Calculations on the reaction SiHCl3(g) → SiHCl2* + Cl* (dissociative adsorption; SiHCl2 goes to the Ge atom and Cl to the Si atom) at neighbouring atoms of two dimers in one row (bare Si and bare Ge) on H-terminated Si(001)-(2×1) except at the reaction site (2.36 nm² surface cell) with rev-vdW-DF2//r2SCAN+rVV10 (remark: not checked against measurements) yield an E_ads of the unreacted molecule (negative = bound) of -0.42 eV and an E_rxn (product vs. separated reactants) of -2.28 eV. With PBE0-D3(BJ)//ωB97X-D3(BJ), we obtain for the gas-phase dissociative ionization e⁻ + Rh(acac)(C2H4) → Rh(C2H4) + acac⁺ (rearranged) + 2 e⁻ (acac: acetylacetonato) (remark: not checked against measurements) a 0 K thermochemical threshold energy of 11.73 eV. Calculations on dissociative electron attachment to gas-phase NbOCl yielding NbO⁻ + Cl with r2SCAN-D4//ωB97X-D3(BJ) (remark: not checked against measurements) yield a 0 K thermochemical threshold energy of 3.65 eV. Calculations on the reaction [C6H5N]H* + Hf(NMe2)4 → [C6H5N]Hf(NMe2)3* + HNMe2 (Hf(NMe2)4 = tetrakis(dimethylamido)hafnium) at a full inhibitor layer of aniline (bound by aniline → C6H6N* + H*; 4.5 per nm²), less one molecule per cell, on clean C54-TiSi2(001) surface (1.57 nm² supercell) with r2SCAN+rVV10 (remark: the slab has a lower form) yield a d_short(H-N) of the reacting pairs at the TS of 1.27 Å, a longer reacting H–N bond distance at the saddle point of 1.32 Å, a d_short(Hf-N) of the reacting pairs at the TS of 2.20 Å and a longer reacting Hf–N bond distance at the saddle point of 3.76 Å. With r2SCAN+rVV10, we obtain for the reaction MoCl5 → MoCl5* (between the inhibitors) at a full inhibitor layer of iodoethane (bound by EtI → C2H4* + I* + ½ H2; 2.7 per nm²) on bare W(110) (1.48 nm² cell) (remark: not checked against measurements; the inhibitors move aside, over an unknown barrier) an adsorbed-product state energy with respect to the isolated reactants of -2.60 eV. With ωB97M-V//PBE0-D3(BJ), we obtain for the gas-phase reaction FeCp2 + HF → FeCpF + CpH (remark: not checked against measurements; unsure, as CCSD(T) disagrees) a molar enthalpy of reaction, Δ_rH_m, at 298 K of 66.9 kJ mol⁻¹, a free energy change ΔG for the reaction at 298 K, 1 bar of 35 kJ mol⁻¹, a free energy change ΔG for the reaction at 500 K, 1 bar of 15 kJ mol⁻¹ and a free energy change ΔG for the reaction at 700 K, 1 bar of -5 kJ mol⁻¹. With DD-PBE0 on HSE06 geometries, we obtain for Si on N's site next to interstitial H in beta-Si3N4 (P63/m) (charge -1, spin 1/2, on the N site with 3 Si at a mean 1.74 Å, about C1 symmetry, nucleus: N with 3 Si at 1.71 to 1.77 Å, 3.26 Å from the atom with the most spin) (remark: this charge is never the stable one) an a_iso(¹⁴N) of 14.3 MHz, a dipolar hyperfine coupling T of ¹⁴N (A∥ = A_iso + 2T) of 1.19 MHz, an e²Qq/h (¹⁴N) of -2.12 MHz and a site spin magnetisation (Voronoi-cell integration) of 0.032 electrons. Calculations on Rh(cyclo[C(CHCH3)CHCHCHCH])(cod)* → Rh(cod)* + cyclo[C(CHCH3)CHCHCHCH]* on Rh(111) (cod: 1,5-cyclooctadiene) with rev-vdW-DF2 (remark: this method puts whole depositions too far uphill) yield a reaction energy E_rxn, non-interacting separate adsorbates of -0.70 eV. With LAK on r2SCAN geometries, we obtain for an O atom (bonded to 4 In; 3.81 Å from the defect) at an O vacancy (charge 0; the missing O was bonded to 1 In, 1 Ga and 2 Zn; nearest metals Ga at 1.6 Å, Zn at 1.9 Å, Zn at 2.5 Å, In at 2.5 Å and Ga at 3.5 Å) in amorphous InGaZnO4 (cooled at 3 K/ps) (remark: such values missed their lab check; a learned potential made the glass) a ¹⁷O NMR quadrupolar coupling parameter C_Q of 1.72 MHz. With DD-r2SCAN, we obtain for In-site Ni (Ni_In) in bixbyite indium oxide (In site with O coordination number 6 and average bond distance 2.18 Å, supercell moment 1 μB for charge 0, 2 μB for charge -1) (remark: the host also self-traps holes; such values missed their lab check) a photon energy of vertical emission on hole capture at charge -1, if radiative of 0.72 eV and an optical ionization energy (vertical) for hole detrapping from charge 0 of 2.78 eV. With BEEF-vdW on rescaled rev-vdW-DF2 geometries, we obtain for Ni_Rh in RhAl(110) (Al/Rh-terminated, site depth 2.3 Å) (remark: the same calculation in rev-vdW-DF2 missed its lab check on pure metals) an energy change on replacing one Rh with Ni (solid Rh and ferromagnetic solid Ni reservoirs) of 0.92 eV and an energy of the impurity at this site relative to the same kind of site 4.3 Å deep (negative means more stable here) of -0.19 eV. With r2SCAN+rVV10 with PBEsol's Born charges and ε∞, we obtain for SrTiO3 (perovskite, 8 f.u. cell, 4 Sn in place of Ti) (one quasi-random cell, stress-free, space group Cc, pseudocubic axes a ≤ b ≤ c, single domain at 0 K and fixed strain) (remark: this method missed its lab check; a very soft mode makes the permittivity uncertain along one axis; the cell is polar, so this may be a frozen ferroelectric's response; omits the quantum motion that keeps real SrTiO3 non-polar) a lowest principal static dielectric constant of 31.8, a second-largest principal static dielectric constant of 39.3 and an ε_static (largest eigenvalue) of 137.